Task: estimate the HISS result for W on Hf's site next to interstitial H in monoclinic HfO2 (P21/c) (net spin 2 μB at charge -1 and 1 μB at charge -2, in a metastable form at charge -2) (remark: the host also self-traps holes; such values missed their lab check).
Answer: vertical luminescence energy for valence-band hole capture, initial defect charge -2 5.08 eV

Task: estimate the RPBE//r2SCAN+rVV10 result for a rearranged form of bare C54-TiSi2(001), after adsorbing 23.0 O per nm² (1.57 nm² cell) (remark: a rebuilt layer, which a real surface needn't reach).
Answer: φ 4.44 eV and change in work function from the unmodified surface 0.14 eV

Task: estimate the RPBE on r2SCAN geometries result for tin diffusion by exchange with a vacancy in RuTi (Pm-3m) (substitutional on the Ti site, paired with a Ti vacancy, chemical potentials limited by the elemental phases or spontaneous vacancy formation, competing compounds neglected) (remark: the same calculation in r2SCAN missed its lab check; an upper bound; diffusion in real samples may be far faster).
Answer: activation energy for diffusion including vacancy formation in the ruthenium-rich limit 4.29 eV and activation energy for diffusion including vacancy formation in the titanium-rich limit 5.78 eV

Q: What does PBEsol with a finer k-mesh on r2SCAN+rVV10 geometries give for a ferroelectric o-phase (Pca21) Hf0.5Zr0.5O2 (001) layer between two grounded Mo (110) contacts (8-cation-plane film, ordered cation arrangement, bcc Mo electrodes strained in-plane to match the film, sharp interfaces, single domain, P referenced to the cubic fluorite phase and pointing up, H interstitial between cation planes 3 and 4 counted from the bottom, 1 per 79 Å², charge-neutral supercell) (remark: not checked against measurements)?
A: The raw formation energy of an added H atom with respect to H2 at 0 K is 1.00 eV.

Q: What does r2SCAN give for the arsenic vacancy complexed with the hydrogen interstitial in gallium(III) arsenide (GaAs) (spin moment 0 μB at q = 0, 1 μB at q = -1, metastable structure at q = 0 and -1) (remark: one charge is never the lowest (negative U); the carrier changes its orbital on the way; from an extrapolated curve; such barriers missed their lab check, and real ones can be far lower)?
A: The activation barrier for capture of an electron at charge 0, Marcus model is 0.09 eV, the classical hole trapping barrier from configuration-coordinate potential energy curves, defect charge -1 before capture is 1.16 eV and the E_b (Marcus), hole capture, q = -1 is 0.19 eV.

Task: estimate the HSE06-D3(BJ)//r2SCAN+rVV10 result for the reaction O-H* + AlCl3 → O-AlCl2* + HCl (first ligand exchange) on hydroxylated anatase TiO2(001), with 4.7 terminal OH per nm² (1.28 nm² cell) (remark: not checked against measurements).
Answer: precursor-state adsorption energy before reaction (negative = bound) -2.38 eV, energy of reaction between isolated reactants and isolated products -1.72 eV, reaction energy from separated reactants to adsorbed products, before desorption -2.08 eV and product desorption energy 0.35 eV

Task: estimate the PBEsol result for monoclinic (P21/c) HfO2 with Y on 3.12% of the cation sites and H on 1.56% of the anion sites (stress-free, one quasi-random Hf31YO63H cell) (remark: not checked against measurements).
Answer: energy difference from the polar Pca2_1 phase, E − E(Pca2_1) -57.1 meV per formula unit

Task: estimate the r2SCAN result for Al on Zr's site in HfZrO4 (Pc) (net spin 2 μB at charge +1 and 1 μB at charge 0) (remark: the same atoms are lower as another defect; one charge would lose its carrier to a band; the host itself traps this carrier about as well; this method missed its lab check).
Answer: (+/0) level relative to the valence band maximum -0.10 eV and (+/0) level's depth below the conduction band minimum 4.56 eV

Q: What does HSE06 on r2SCAN geometries give for an O atom (bonded to 4 Zn; 2.72 Å from the defect) at interstitial H (charge -1; as a hydroxyl; nearest metals Zn at 2.5 Å, Zn at 2.5 Å, In at 2.7 Å, Zn at 2.7 Å and Zn at 2.8 Å) in amorphous mixed oxide of indium, gallium and zinc in the atomic proportions 1:1:4 (remark: such values missed their lab check; a learned potential made the glass; metals trap two of the electrons, and in HSE06 such forms are almost never as stable as charge +1; includes a lasting rearrangement of the glass)?
A: The ¹⁷O QCC (C_Q) is -2.13 MHz.

Q: What does r2SCAN give for a suspended (111)-oriented film, 0.76 nm in thickness, of cobalt monosilicide (CoSi) (P213) (12 atomic layers, inequivalent faces, top face Co-terminated and cut 0.71 Å above the next Si layer, ordered N overlayer of 3 atoms/nm² on the top face, T = 300 K, transport along [1-21]) (remark: not checked against measurements; magnetic here, unlike the bulk, perhaps spuriously; functionals differ widely on its moments)?
A: The ballistic conductance per unit width G/W is 2.18 G₀/nm, the conductance per unit cross-section in the ballistic limit is 0.223 ×10¹⁵ S/m², the ballistic conductance per unit area normalised by its bulk value is 3.35, the electrical conductivity normalized to the bulk value for the same constant relaxation time is 4.12, the relative contribution of the majority spin channel to the total ballistic conductance is 73 % and the ballistic conductance ratio G/G_clean (same crystallographic direction) is 1.23.

Task: estimate the harmonic transition-state theory on RPBE//rev-vdW-DF2 result for the dissociation of adsorbed NH3 into adsorbed NH2 and H on the Ir(211) surface precovered with 1.6 MeCp ligands per nm² (1.82 nm² of surface per periodic cell) (remark: any barrier to entering the layer is left out).
Answer: base-10 logarithm of the reaction probability per incident gas molecule at 300 °C, if not blocked by the layer -4.5

Task: estimate the transition-state theory with Eckart tunneling on ωB97M-V//ωB97X-D3(BJ) result for the gas-phase formation of SiH2ClI and SiI(CH3)3 from SiH2I2 and SiCl(CH3)3 via ligand exchange (remark: not checked against measurements).
Answer: log10 of the fraction of collisions leading to reaction at 100 °C (high-pressure limit) -28.5, log10 of the fraction of collisions leading to reaction at 200 °C (high-pressure limit) -23.6, log10 of the fraction of collisions leading to reaction at 300 °C (high-pressure limit) -20.5 and log10 of the fraction of collisions leading to reaction at 400 °C (high-pressure limit) -18.3